Cu₃Ti₂ (No. 139) by r2SCAN => crystallographic density D_x 6.97 g/cc, formation energy with respect to competing phases 40 meV atom⁻¹, atomisation energy per atom 4.31 eV per atom, total DOS at the Fermi energy 0.53 per eV per atom
ordered Mg₀.₁₂₅Zn₀.₈₇₅InPS (No. 1) by HSE06 => calculated bandgap energy 1.77 eV